Relaxed structures from a DFT study of randomly placed interstitial C atoms in Ni2Si (Pnma); 6.2 per 100 lattice sites

They can include metastable forms, forms that only their symmetry keeps from distorting, and reference structures, such as a clean host or a free molecule. Many lattices were held, and may come from another functional. Learned potentials proposed many of the starting structures, and made any amorphous part.

A periodic cell (12 C, 128 Ni and 64 Si atoms), relaxed in PBEsol with the lattice free:
204
Lattice="-9.9092 -3.7808 -7.1597 -9.9623 3.7984 7.2244 0.0132 11.2576 -7.1339" pbc="T T T"
Ni -9.699 6.569 -12.822
Si -8.428 8.436 -11.531
Ni -10.807 4.661 -11.076
Ni -10.736 8.469 -11.15
C -12.372 7.495 -10.703
Ni -9.077 2.761 -10.268
Ni -8.99 6.554 -10.345
Si -11.384 2.789 -9.851
Si -6.345 6.569 -9.926
Si -11.173 6.467 -9.737
Ni -12.588 4.671 -9.197
Ni -7.593 8.389 -9.231
Ni -7.601 4.704 -9.085
Ni -12.56 8.508 -9.081
Ni -10.079 1.04 -8.716
Ni -10.054 8.536 -8.744
Ni -10.132 4.603 -8.579
Ni -15.079 8.447 -8.636
Ni -5.142 8.458 -8.65
Si -8.77 6.484 -8.09
Si -13.718 6.614 -8.055
Si -13.71 10.275 -8.088
Si -3.745 10.271 -8.089
Si -8.796 2.814 -7.938
Si -8.911 10.38 -7.907
Ni -11.564 2.792 -7.522
Ni -6.501 2.775 -7.534
Ni -11.536 6.495 -7.468
Ni -6.587 6.603 -7.549
Ni -16.553 10.299 -7.539
Ni -11.483 10.347 -7.542
Ni -6.616 10.266 -7.528
Ni -1.524 10.326 -7.549
C -9.912 -0.042 -7.135
C -14.865 5.581 -7.077
C -4.975 5.592 -7.128
C -9.912 7.532 -7.102
Ni -8.235 0.938 -6.775
Ni -13.326 0.963 -6.69
Ni -8.378 4.675 -6.681
Ni -13.355 8.443 -6.69
Ni -3.436 8.429 -6.702
Ni -18.199 8.506 -6.746
Ni -8.259 8.497 -6.696
Ni -13.203 4.624 -6.649
Si -10.948 -2.838 -6.362
Si -10.921 4.629 -6.261
Si -15.912 8.439 -6.321
Si -5.972 8.425 -6.308
Si -11.121 0.979 -6.183
Si -11.147 8.523 -6.161
Si -1.212 8.479 -6.173
Si -16.062 4.609 -6.103
Si -6.157 4.618 -6.125
Ni -14.681 2.794 -5.572
Ni -9.728 2.765 -5.642
Ni -4.739 2.761 -5.62
Ni -9.744 10.334 -5.614
Ni -9.738 -1.056 -5.501
Ni -9.755 6.495 -5.489
Ni -14.686 6.629 -5.452
Ni -4.79 6.6 -5.47
Ni -14.718 10.224 -5.481
Ni -4.825 10.253 -5.504
Ni -7.267 2.832 -5.166
Ni -2.316 10.298 -5.183
Ni -7.218 -0.921 -5.063
Ni -17.208 6.484 -5.126
Ni -12.232 -0.884 -5.028
Ni -12.208 2.851 -5.005
Ni -7.255 6.545 -4.979
Ni -12.21 6.574 -4.963
Ni -2.3 6.58 -4.972
Ni -7.29 10.345 -5.022
Ni -17.198 10.376 -5.012
Ni -12.21 10.35 -5.029
Si -8.627 0.874 -4.501
Si -18.583 8.538 -4.486
Si -13.6 12.174 -4.506
Si -3.669 12.315 -4.49
Si -13.484 0.96 -4.361
Si -8.498 8.437 -4.356
Si -13.442 4.696 -4.31
Si -8.505 4.694 -4.345
Si -3.537 4.686 -4.346
Si -13.429 8.448 -4.32
Si -3.551 8.417 -4.338
Si -8.46 12.227 -4.326
Ni -15.775 0.949 -3.967
Ni -5.778 0.905 -3.996
Ni -5.874 8.444 -3.983
Ni -15.742 8.51 -3.952
Ni -10.75 12.168 -3.978
Ni -10.817 0.974 -3.936
Ni -15.722 4.669 -3.872
Ni -10.815 4.695 -3.935
Ni -5.82 4.691 -3.884
Ni -10.799 8.453 -3.942
Ni -15.796 12.239 -3.895
Ni -5.875 12.234 -3.937
C -7.448 1.875 -3.506
C -17.386 7.526 -3.519
C -12.399 13.154 -3.51
Ni -14.068 -0.922 -3.185
Ni -4.141 -0.922 -3.228
Ni -9.075 10.331 -3.174
Ni -4.13 10.298 -3.151
Ni -8.971 -0.958 -3.122
Ni -13.988 2.824 -3.091
Ni -4.038 2.823 -3.13
Ni -9.124 2.863 -3.106
Ni -9.091 6.545 -3.123
Ni -13.954 6.565 -3.062
Ni -4.071 6.552 -3.071
Ni -13.999 10.345 -3.13
Si -11.293 -0.912 -2.755
Si -1.44 2.806 -2.753
Si -6.422 10.327 -2.77
Si -6.434 -0.962 -2.75
Si -16.335 -0.932 -2.731
Si -16.307 2.799 -2.696
Si -11.414 2.837 -2.711
Si -11.38 6.568 -2.712
Si -6.387 6.574 -2.706
Si -11.376 10.313 -2.728
Si -6.251 2.886 -2.553
Si -16.185 6.498 -2.568
Ni -17.582 0.931 -2.063
Ni -12.594 0.907 -2.125
Ni -2.65 0.925 -2.124
Ni -17.564 4.646 -2.063
Ni -7.657 8.421 -2.108
Ni -7.608 12.188 -2.073
Ni -12.611 4.699 -1.99
Ni -7.658 4.7 -2.042
Ni -2.691 4.677 -2.035
Ni -12.596 8.463 -2.046
Ni -7.636 0.871 -1.878
Ni -12.576 12.155 -1.867
Ni -15.061 1.036 -1.584
Ni -5.094 1.054 -1.588
Ni -5.154 8.397 -1.594
Ni -10.11 8.537 -1.59
Ni -10.058 12.337 -1.56
Ni -10.146 0.998 -1.456
Ni -15.046 8.368 -1.543
Ni -15.104 4.671 -1.398
Ni -10.138 4.692 -1.448
Ni -5.19 4.756 -1.408
Si -18.67 2.782 -0.913
Si -8.748 6.524 -0.896
Si -8.75 10.312 -0.949
Si -13.767 10.401 -0.889
Si -13.83 2.863 -0.771
Si -8.889 2.857 -0.764
Si -3.95 2.9 -0.791
Si -3.933 6.586 -0.761
Si -8.92 14.177 -0.772
Si -13.896 6.542 -0.73
Ni -16.478 2.828 -0.36
Ni -11.535 2.834 -0.405
Ni -1.676 2.8 -0.413
Ni -11.611 6.527 -0.366
Ni -6.569 10.373 -0.415
Ni -6.603 2.876 -0.322
Ni -6.543 6.596 -0.346
Ni -11.587 10.282 -0.319
C -14.911 0.017 0.044
C -4.979 0.012 0.011
C -9.973 7.55 0.035
C -9.955 11.286 0.061
Ni -13.214 0.987 0.364
Ni -3.322 1.019 0.376
Ni -18.325 0.971 0.464
Ni -8.41 0.982 0.49
Ni -13.296 4.716 0.5
Ni -8.328 4.717 0.472
Ni -13.315 8.401 0.505
Ni -8.325 8.51 0.462
Si -10.943 0.959 0.831
Si -15.921 4.697 0.895
Si -10.98 4.677 0.858
Si -6.045 4.746 0.895
Si -16.121 1.022 1.002
Si -6.188 1.03 0.958
Si -11.153 8.492 1.081
Ni -14.708 2.835 1.505
Ni -9.731 2.847 1.537
Ni -4.792 2.887 1.505
Ni -9.762 6.498 1.648
Ni -9.81 10.293 1.707
Ni -12.238 2.918 1.993
Ni -7.263 2.882 2.139
Ni -12.244 6.64 2.193
Ni -7.259 6.596 2.194
Si -8.522 4.726 2.795
Si -13.444 4.757 2.829
Si -8.558 8.467 2.848
Ni -10.827 4.746 3.195
Ni -10.849 8.493 3.306
Ni -8.992 2.846 4.017
Ni -9.11 6.59 4.029
Si -11.207 2.935 4.544
Ni -10.165 4.786 5.705

A periodic cell (12 C, 128 Ni and 64 Si atoms), relaxed in PBEsol with the lattice free:
204
Lattice="4.9697 -11.3 -0.0416 9.9213 7.5254 0.0212 -0.007 0.0499 14.3023" pbc="T T T"
C 4.975 -7.572 -0.018
Ni 6.609 -2.909 0.337
Ni 6.643 -6.584 0.405
Ni 11.549 -2.86 0.412
Ni 1.537 -2.832 0.368
Ni 11.54 0.843 0.431
Ni 1.486 0.924 0.399
Ni 6.586 0.871 0.353
Ni 6.538 4.734 0.429
Si 8.923 -6.54 0.784
Si 8.897 -2.875 0.774
Si 13.839 -2.863 0.806
Si 8.837 4.745 0.838
Si 3.741 -2.92 0.917
Si 8.776 0.811 0.934
Si 3.798 -6.575 0.974
Si 3.655 0.933 1.004
Ni 5.17 -4.751 1.498
Ni 10.145 -4.697 1.464
Ni 10.128 -1.03 1.494
Ni 10.059 6.558 1.472
Ni 5.142 -8.573 1.62
Ni 5.052 -0.933 1.629
Ni 10.055 2.84 1.649
Ni 5.09 2.9 1.577
Ni 7.584 -0.953 1.897
Ni 7.659 -4.75 2.029
Ni 2.549 -0.893 1.952
Ni 7.564 2.882 2.009
Ni 7.63 -8.439 2.113
Ni 2.673 -4.761 2.083
Ni 12.602 -4.714 2.062
Ni 12.598 -0.949 2.101
Si 6.276 -2.95 2.624
Si 6.167 0.885 2.607
Si 11.165 4.643 2.63
Si 11.405 -2.863 2.729
Si 6.406 -6.579 2.757
Si 11.357 0.893 2.785
Si 1.417 1.005 2.783
Si 6.386 4.748 2.76
Ni 9.06 -6.576 3.121
Ni 9.116 -2.924 3.123
Ni 13.982 -2.843 3.137
Ni 4.129 -6.617 3.187
Ni 4.082 -2.893 3.204
Ni 9.087 0.835 3.194
Ni 3.988 0.944 3.227
Ni 8.961 4.717 3.175
C 7.49 -1.891 3.542
C 2.433 -1.878 3.595
C 7.409 1.806 3.6
Ni 5.846 -8.445 4.014
Ni 5.84 -4.74 3.995
Ni 10.803 -4.719 3.978
Ni 10.862 -1.006 3.957
Ni 5.818 -0.946 3.979
Ni 0.804 -0.841 3.975
Ni 10.873 2.804 3.977
Ni 5.787 2.908 3.996
Si 8.466 -8.437 4.373
Si 3.548 -4.767 4.388
Si 8.505 -4.755 4.379
Si 13.412 -4.709 4.373
Si 13.471 -0.979 4.375
Si 8.628 2.879 4.513
Si 8.708 -0.98 4.586
Si 3.635 -0.88 4.585
Ni 7.247 -6.582 5.041
Ni 12.208 -2.868 5.041
Ni 12.263 0.865 5.034
Ni 2.262 0.976 5.109
Ni 7.231 4.718 5.104
Ni 7.284 -2.96 5.161
Ni 2.375 -2.929 5.196
Ni 7.345 0.799 5.215
Ni 9.834 1.066 5.543
Ni 4.754 -10.298 5.591
Ni 4.804 -6.584 5.637
Ni 9.713 -6.534 5.632
Ni 4.794 1.136 5.56
Ni 9.747 4.864 5.558
Ni 9.755 -2.852 5.692
Ni 4.803 -2.799 5.696
Si 11.145 -1.022 6.213
Si 11.186 2.806 6.227
Si 6.008 -8.431 6.309
Si 6.01 -4.707 6.318
Si 11.001 -4.684 6.297
Si 6.141 -1.003 6.251
Si 1.001 -0.827 6.33
Si 6.002 2.949 6.346
Ni 8.284 -8.387 6.694
Ni 3.476 -4.728 6.7
Ni 8.307 -4.716 6.71
Ni 13.294 -4.644 6.716
Ni 13.354 -0.926 6.714
Ni 8.328 -1.007 6.837
Ni 3.262 -0.944 6.824
Ni 8.265 2.826 6.79
C 4.919 0.048 7.144
C 9.971 0.049 7.164
C 9.932 3.787 7.16
Ni 6.547 1.057 7.534
Ni 6.588 -6.56 7.551
Ni 6.595 -2.844 7.58
Ni 11.573 -2.824 7.565
Ni 1.62 -2.695 7.555
Ni 1.532 1.019 7.571
Ni 11.639 0.986 7.559
Ni 6.509 4.799 7.594
Si 3.989 -6.574 7.939
Si 8.886 -6.538 7.943
Si 3.926 -2.854 7.928
Si 8.876 -2.874 7.981
Si 13.849 -2.773 7.957
Si 8.717 0.986 8.142
Si 3.728 1.092 8.077
Si 8.735 4.852 8.107
Ni 5.173 -8.43 8.6
Ni 5.209 -4.696 8.621
Ni 10.139 -4.669 8.624
Ni 5.105 2.89 8.623
Ni 5.125 -1.037 8.72
Ni 10.101 6.689 8.662
Ni 10.119 -1.03 8.761
Ni 10.063 2.787 8.778
Ni 2.684 -4.727 9.06
Ni 7.628 -8.37 9.207
Ni 7.667 -4.683 9.214
Ni 12.607 -4.587 9.233
Ni 12.632 -0.918 9.213
Ni 7.542 3.055 9.15
Ni 2.637 -0.851 9.274
Ni 7.64 -0.897 9.286
Si 1.267 -2.662 9.812
Si 6.217 0.938 9.793
Si 6.383 -6.546 9.865
Si 6.432 -2.813 9.882
Si 11.372 -2.769 9.897
Si 11.405 0.941 9.91
Si 1.425 1.001 9.892
Si 6.376 4.866 9.928
Ni 4.088 -6.572 10.246
Ni 9.061 -6.518 10.253
Ni 9.08 -2.825 10.283
Ni 14.026 -2.766 10.276
Ni 4.139 -2.746 10.259
Ni 4.006 1.041 10.305
Ni 9.11 0.949 10.372
Ni 8.992 4.847 10.371
C 2.516 -3.714 10.677
C 7.429 1.969 10.729
Ni 5.823 -8.447 11.05
Ni 5.906 -4.691 11.107
Ni 10.786 -4.616 11.139
Ni 5.829 -0.926 11.071
Ni 0.826 -0.844 11.149
Ni 10.806 2.821 11.11
Ni 5.774 2.985 11.104
Ni 10.838 -0.918 11.155
Si 8.462 -8.4 11.475
Si 8.486 -4.681 11.511
Si 13.437 -4.603 11.544
Si 8.536 -0.956 11.51
Si 3.558 -0.852 11.504
Si 13.446 -0.926 11.505
Si 3.686 -4.75 11.645
Si 8.628 3.006 11.67
Ni 7.279 -2.79 12.13
Ni 7.264 -6.573 12.157
Ni 12.192 -2.763 12.207
Ni 2.253 0.981 12.191
Ni 12.246 0.952 12.189
Ni 7.223 4.839 12.239
Ni 2.292 -2.638 12.288
Ni 7.338 0.931 12.315
Ni 4.801 -6.563 12.629
Ni 4.803 0.92 12.624
Ni 9.722 -6.503 12.75
Ni 4.821 -2.901 12.678
Ni 9.828 0.883 12.706
Ni 4.726 -10.332 12.751
Ni 9.722 -2.828 12.786
Ni 9.694 4.805 12.838
Si 6.137 -8.518 13.277
Si 6.195 -0.906 13.267
Si 11.159 2.916 13.34
Si 6.008 -4.722 13.449
Si 6.088 2.974 13.379
Si 10.954 -4.657 13.459
Si 10.933 -0.976 13.487
Si 1.002 -0.883 13.465
Ni 8.314 -8.36 13.834
Ni 8.304 -4.673 13.826
Ni 13.232 -4.641 13.85
Ni 8.399 -0.947 13.839
Ni 3.426 -4.715 13.915
Ni 13.217 -0.968 13.862
Ni 3.28 -0.827 13.858
Ni 8.287 2.94 13.937
C 4.935 -1.807 14.275
C 4.917 1.843 14.284
C 9.929 1.941 14.301

A periodic cell (12 C, 128 Ni and 64 Si atoms), relaxed in PBEsol with the lattice free:
204
Lattice="-9.9517 -7.529 -0.0167 -9.9386 7.5115 0.0067 -0.0072 -0.0223 -14.3123" pbc="T T T"
Ni -18.204 0.942 -13.979
Ni -13.301 -2.792 -13.878
Ni -8.356 -2.808 -13.872
Ni -3.393 0.837 -13.912
Ni -13.319 0.89 -13.852
Ni -8.387 0.868 -13.889
Ni -13.304 4.626 -13.853
Ni -8.333 4.656 -13.926
Si -6.046 -2.884 -13.502
Si -15.982 -2.79 -13.507
Si -10.995 -2.809 -13.467
Si -15.929 0.883 -13.504
Si -11.007 0.892 -13.493
Si -11.025 4.619 -13.508
Si -11.163 -6.527 -13.4
Si -6.165 0.811 -13.384
Ni -9.751 -4.716 -12.852
Ni -9.79 2.779 -12.877
Ni -14.707 -0.966 -12.8
Ni -9.759 -0.966 -12.818
Ni -4.807 -1.045 -12.839
Ni -14.714 2.765 -12.817
Ni -4.83 2.904 -12.687
Ni -9.813 6.465 -12.722
Ni -12.243 -4.599 -12.353
Ni -7.297 -4.622 -12.365
Ni -17.197 -0.97 -12.288
Ni -7.356 2.621 -12.345
Ni -7.276 -1.024 -12.206
Ni -2.346 -0.971 -12.231
Ni -12.218 -0.946 -12.215
Ni -12.247 2.764 -12.228
Si -3.726 0.831 -11.664
Si -18.567 0.864 -11.731
Si -8.648 4.711 -11.71
Si -8.556 -2.813 -11.571
Si -8.546 0.821 -11.566
Si -13.48 4.645 -11.552
Si -13.459 -2.785 -11.547
Si -13.439 0.911 -11.54
Ni -5.841 -2.86 -11.188
Ni -15.747 -2.795 -11.159
Ni -15.717 0.877 -11.173
Ni -10.83 0.901 -11.18
Ni -10.875 4.63 -11.212
Ni -10.814 -6.66 -11.134
Ni -10.83 -2.798 -11.139
Ni -5.913 0.855 -11.123
C -2.503 1.855 -10.754
C -7.449 3.698 -10.769
C -17.383 1.853 -10.743
Ni -4.134 -0.991 -10.37
Ni -9.128 2.702 -10.383
Ni -9.036 6.56 -10.395
Ni -9.083 -4.647 -10.34
Ni -9.113 -0.985 -10.305
Ni -14.031 -0.942 -10.305
Ni -13.991 2.781 -10.312
Ni -4.081 2.881 -10.279
Si -16.331 -0.954 -9.95
Si -1.411 -1.021 -9.958
Si -11.412 2.776 -9.96
Si -6.406 -1.002 -9.92
Si -11.396 -0.945 -9.918
Si -11.289 -4.617 -9.802
Si -6.262 -4.647 -9.785
Si -6.265 2.687 -9.809
Ni -7.678 -2.81 -9.254
Ni -7.677 0.833 -9.257
Ni -12.622 0.911 -9.254
Ni -12.618 4.671 -9.281
Ni -12.621 -2.785 -9.232
Ni -7.564 4.724 -9.161
Ni -17.52 0.848 -9.117
Ni -2.635 0.853 -9.121
Ni -5.153 -2.874 -8.787
Ni -10.09 4.732 -8.848
Ni -10.086 -6.42 -8.737
Ni -15.065 -2.876 -8.657
Ni -10.156 0.916 -8.69
Ni -5.177 0.917 -8.654
Ni -10.149 -2.806 -8.63
Ni -15.084 0.915 -8.629
Si -8.709 6.544 -8.175
Si -3.807 -0.913 -8.149
Si -8.758 2.706 -8.102
Si -8.856 -4.65 -7.96
Si -13.873 -0.98 -7.999
Si -8.952 -0.931 -7.995
Si -13.894 2.763 -7.963
Si -3.908 2.818 -7.938
Ni -11.586 -4.661 -7.558
Ni -6.576 -4.706 -7.555
Ni -16.445 -0.975 -7.601
Ni -11.558 -0.957 -7.605
Ni -1.639 -1.019 -7.581
Ni -6.67 -0.911 -7.583
Ni -11.598 2.753 -7.634
Ni -6.542 2.779 -7.582
C -5.024 -1.865 -7.153
C -9.957 3.794 -7.189
C -9.937 7.468 -7.175
Ni -8.383 -2.782 -6.774
Ni -13.285 0.878 -6.792
Ni -8.34 0.903 -6.751
Ni -3.444 0.918 -6.759
Ni -8.268 4.735 -6.798
Ni -13.31 -2.816 -6.74
Ni -18.268 0.949 -6.718
Ni -13.349 4.63 -6.744
Si -15.934 -2.847 -6.393
Si -15.965 0.899 -6.362
Si -11.005 0.894 -6.379
Si -11.174 -6.53 -6.262
Si -11.008 -2.797 -6.335
Si -6.038 0.931 -6.331
Si -6.193 -2.894 -6.167
Si -11.174 4.719 -6.167
Ni -9.79 -4.672 -5.696
Ni -14.714 -0.985 -5.686
Ni -9.756 -0.913 -5.677
Ni -14.748 2.753 -5.68
Ni -4.79 2.805 -5.697
Ni -9.779 2.707 -5.588
Ni -4.839 -0.926 -5.485
Ni -9.793 6.547 -5.51
Ni -7.317 -4.84 -5.2
Ni -12.278 -4.587 -5.182
Ni -7.277 2.745 -5.228
Ni -12.31 2.883 -5.208
Ni -17.197 -0.965 -5.117
Ni -12.223 -0.927 -5.111
Ni -7.292 -0.972 -5.037
Ni -2.311 -0.918 -5.035
Si -13.637 0.856 -4.561
Si -8.665 4.747 -4.55
Si -8.707 -2.759 -4.539
Si -3.718 0.88 -4.505
Si -13.445 -2.747 -4.419
Si -18.447 0.871 -4.373
Si -8.471 0.905 -4.401
Si -13.451 4.706 -4.349
Ni -10.791 -6.613 -3.985
Ni -15.731 -2.787 -4.048
Ni -10.898 -2.776 -3.987
Ni -15.828 0.888 -4.016
Ni -10.758 0.871 -4.005
Ni -5.935 0.915 -3.991
Ni -5.787 -2.788 -3.909
Ni -10.864 4.678 -3.93
C -7.458 -3.737 -3.608
C -12.415 1.836 -3.6
C -2.495 1.875 -3.558
C -7.436 3.76 -3.617
Ni -9.068 -4.735 -3.177
Ni -14.046 -0.935 -3.163
Ni -4.102 2.917 -3.198
Ni -9.069 6.542 -3.164
Ni -4.082 -0.962 -3.11
Ni -9.083 -0.944 -3.149
Ni -14.047 2.833 -3.132
Ni -9.073 2.762 -3.136
Si -16.326 -0.959 -2.779
Si -1.421 -0.979 -2.737
Si -11.354 -0.94 -2.72
Si -6.402 -0.926 -2.724
Si -11.259 -4.597 -2.643
Si -16.246 2.704 -2.639
Si -6.276 2.739 -2.629
Si -11.267 2.859 -2.597
Ni -12.63 -2.751 -2.083
Ni -17.563 0.855 -2.14
Ni -7.672 0.91 -2.062
Ni -7.634 -2.755 -1.951
Ni -12.618 0.848 -1.95
Ni -2.617 0.836 -1.951
Ni -12.628 4.693 -2.028
Ni -7.599 4.731 -1.967
Ni -10.05 -6.428 -1.619
Ni -5.153 0.831 -1.598
Ni -15.087 -2.818 -1.5
Ni -10.149 -2.762 -1.465
Ni -15.104 0.917 -1.48
Ni -10.137 0.941 -1.454
Ni -10.147 4.664 -1.452
Ni -5.157 -2.892 -1.43
Si -13.691 -4.592 -0.926
Si -8.741 6.508 -0.95
Si -8.87 -4.631 -0.801
Si -3.947 -1.022 -0.805
Si -13.874 -0.943 -0.82
Si -8.88 -0.939 -0.831
Si -13.871 2.783 -0.771
Si -8.89 2.781 -0.788
Ni -6.579 -4.738 -0.41
Ni -11.499 -4.642 -0.402
Ni -6.58 -0.986 -0.399
Ni -1.66 -1.007 -0.396
Ni -16.464 -0.947 -0.449
Ni -11.572 -0.931 -0.402
Ni -11.601 2.783 -0.378
Ni -6.614 2.878 -0.38
C -9.964 -7.51 -0.05
C -4.969 1.908 -0.001
